Calculated properties

1. B2 nickel monoaluminide, (110) face, slab thickness = 8.2 Å: GGA-PBE N(E) within ~0.2 eV of EF 0.512 states/eV per atom
2. AlNb4TiC2 (P-6m2, #187), (11-20) face, slab thickness = 6.1 Å: GGA-PBEsol N(E) within ~0.2 eV of EF 0.918 states/eV per atom
3. CrB-type nickel monoboride, (001) face, slab thickness = 7.5 Å: GGA-PBEsol N(E) within ~0.2 eV of EF 0.360 states/eV per atom
4. AuNiSn, (001) film, about 12 Å thick, with In for the outermost Sn: r2SCAN+rVV10 (remark: doubtful) N(E) within ~0.2 eV of EF 0.661 states/eV per atom